Simulation summary

Sc2GaN3 (P3m1), on the lattice of In2GaN3 by HISS -> calculated direct gap Eg,dir 3.960 eV